r²SCAN+D4 run on trigonal RbSi (rubidium silicide) (space group #156) finished: ΔHf = 0.10 eV per atom